| Formula | Symmetry | System | Functional | Remark | Result | experiment |
|---|---|---|---|---|---|---|
| zinc-blende GaSb | F-43m | - | r2SCAN+rVV10 | - | calculated maximum bandgap in the neighbourhood of the Fermi energy 0.514 eV; calculated energy gap between occupied and unoccupied states 0.514 eV | band gap 0.72 eV (sphalerite) |
| Ga₃InS₄ | #156 | neutral v_Ga (site 2 of 3), 32-atom cell | LDA | doubtful: the moment doesn't fit the electron count, so bands are partly filled on this k-mesh | calculated maximum bandgap in the neighbourhood of the Fermi energy 0.652 eV; calculated energy gap between occupied and unoccupied states 0.000 eV | - |
| SnSi₅Ge₆ | #6 | neutral Oᵢ, 24-atom cell | HSEsol | - | calculated maximum bandgap in the neighbourhood of the Fermi energy 0.552 eV; calculated energy gap between occupied and unoccupied states 0.552 eV | - |
| Ge₅C₃ | #215 | neutral v_C, 32-atom cell | HSE | - | calculated maximum bandgap in the neighbourhood of the Fermi energy 0.579 eV; calculated energy gap between occupied and unoccupied states 0.579 eV | - |
| MoWSSe₃ | #156 | vanadium at the molybdenum position, 1 in 4 | GGA-PBE | doubtful | calculated maximum bandgap in the neighbourhood of the Fermi energy 0.581 eV | - |
| NbTa₃O₁₀ | #6 | - | LDA | - | calculated maximum bandgap in the neighbourhood of the Fermi energy 1.968 eV; calculated energy gap between occupied and unoccupied states 1.968 eV | - |
| In2Ga4Se3S3 | Cm | Si substituting for Ga (next to 1 In, 2 S and 1 Se), 25% Si | r2SCAN+D3(BJ) | - | calculated maximum bandgap in the neighbourhood of the Fermi energy 0.217 eV; calculated energy gap between occupied and unoccupied states 0.000 eV | - |
| zinc-blende GaN | F-43m | O substituting for N, 1 in 16 | r2SCAN+D3(BJ) | - | calculated maximum bandgap in the neighbourhood of the Fermi energy 1.836 eV; calculated energy gap between occupied and unoccupied states 0.000 eV | undoped GaN (zincblende, F-43m): band gap 3.3 eV (0 K, direct) |